According to PBE0-D3(BJ), the gas-phase reaction In(iPr-fmd)3 → In(iPr-fmd)2 + iPr-fmd (iPr-fmd: N,N'-diisopropylformamidinato) has a r(In-N), leaving ligand, reactant geometry of 2.261 Å, a total bond order to the leaving ligand (Wiberg-Mayer analysis) of 0.85, a net Bader charge on the leaving group in the reactant of -0.61 e and a De to unrelaxed fragments of 365 kJ mol⁻¹.

At the PBE0-D3(BJ) level, the gas-phase reaction In(hmds)3 → In(hmds)2 + hmds (hmds: bis(trimethylsilyl)amido) shows a r(In-N), leaving ligand, reactant geometry of 2.057 Å, a total bond order to the leaving ligand (Wiberg-Mayer analysis) of 0.79, a relaxed bond force constant k_relaxed for the bond that dissociates of 237 N/m, a net Bader charge on the leaving group in the reactant of -0.56 e and a De to unrelaxed fragments of 366 kJ mol⁻¹.

At the PBE0-D3(BJ) level, the gas-phase reaction InH3(NH3) → InH3 + NH3 shows a r(In-N), leaving ligand, reactant geometry of 2.393 Å, a total bond order to the leaving ligand (Wiberg-Mayer analysis) of 0.36, a relaxed bond force constant k_relaxed for the bond that dissociates of 64 N/m, a net Bader charge on the leaving group in the reactant of 0.10 e and a De to unrelaxed fragments of 89 kJ mol⁻¹.

At the PBE0-D3(BJ) level, the gas-phase reaction InH3(py) → InH3 + pyridine (py: pyridine) shows a r(In-N), leaving ligand, reactant geometry of 2.360 Å, a total bond order to the leaving ligand (Wiberg-Mayer analysis) of 0.37, a relaxed bond force constant k_relaxed for the bond that dissociates of 71 N/m, a net Bader charge on the leaving group in the reactant of 0.09 e and a De to unrelaxed fragments of 97 kJ mol⁻¹.

At the PBE0-D3(BJ) level, the gas-phase reaction In(guan)3 → In(guan)2 + guan (guan: N,N'-diisopropyl-2-dimethylamidoguanidinato) shows a r(In-N), leaving ligand, reactant geometry of 2.263 Å, a total bond order to the leaving ligand (Wiberg-Mayer analysis) of 0.85, a net Bader charge on the leaving group in the reactant of -0.60 e and a De to unrelaxed fragments of 397 kJ mol⁻¹.